HISS predicts that a (11-20) slab of YTlGeBr6 (~14 Å thick, indexed on the ordered crystal's axes, outermost Br replaced by I) has an electron affinity χ of 2.97 eV.
PET-OMat-S (machine-learned potential) gives the neutral V_B defect in tetragonal Mn3B2 (P4/mbm) (Mn-rich limit, 40-atom supercell) a ΔEf of 0.66 eV.
DFT (PBEsol) predicts that a (10-10) slab of hexagonal La6In2Sb (P-62m) (22.6 Å thick) has a surface energy per unit area of 0.95 J m-2.
r2SCAN+D4+SOC gives the P_S defect (site 1 of 3) in rhombohedral ordered In3Se1.5S2.5 (R3m) (1 out of 10) (remark: doubtful: it includes the strain energy of another functional's geometry) an energy of substitution of 0.20 eV.
r2SCAN meta-GGA gives As substituting for Te (site 4 of 4) in Cd5HgS2Te4 (P3m1) (1 in 12) (remark: doubtful) a net μ_spin per cell of 0.384 Bohr magnetons and a maximum atom-resolved spin moment of 0.038 Bohr magnetons.
BLYP predicts that V2MoCr (Fm-3m) has a density of states within about 0.4 eV of the Fermi energy of 0.944 states/eV per atom.
WC gives the neutral Pt_Se defect (site 3 of 4) in a sheet of Hf2PtSe4Te2 (relative to the pure elements, supercell of 27 atoms) (remark: doubtful: it includes the strain energy of another functional's geometry) a ΔEf of 1.82 eV.
MS-B86bl predicts that cubic Mg15BiTe16 (I-43m) has a maximum atom-resolved spin moment of 0.267 Bohr magnetons.
r2SCAN meta-GGA predicts that a (11-20) slab of hexagonal YHfCoAs2 (P63mc) (8.0 Å thick) has a calculated bandgap of 0.00 eV.
r2SCAN meta-GGA predicts that a (0 1 0) slab of monoclinic Ge3Se4 (C2/m) (7.4 Å thick) has a mean nearest-neighbour (NN) spacing of 2.453 Å, a geometric slab thickness excluding atomic radii of 6.706 Å and a smallest interatomic separation of 2.360 Å.
HSE12s predicts that a (0 1 0) slab of orthorhombic CsNa2F3 (Immm) (11.4 Å thick) has a calculated bandgap of 7.02 eV.
DFT-LDA predicts that HfCrFeAl (F-43m) has a net spin moment of 0.75 Bohr magnetons per atom.
HSE06 hybrid DFT gives the (100) surface of InGaPSb (Pmm2) (10.5 Å film) an electron affinity χ of 3.81 eV.
OFR2 predicts that a neutral O interstitial in MgIrO4 (P21/c) (24-atom cell) has a density of states within about 0.4 eV of the Fermi energy of 0.625 states/eV per atom.
r2SCAN+SOC gives a (11-20) slab of trigonal ordered Ba0.5Ca0.5AgZn (P-3m1) (9.3 Å thick) a surface energy per unit area of 0.71 J m-2.
HSE06 hybrid DFT gives the N_O defect (site 1 of 3) in orthorhombic Ba2Lu2O5 (Ima2) (1 out of 20) a calculated widest gap in the density of states around EF of 1.982 eV, a calculated energy of the lowest unoccupied state relative to the highest occupied state of 1.982 eV, a net μ_spin per cell of 1 Bohr magnetons and a maximum atom-resolved spin moment of 0.744 Bohr magnetons.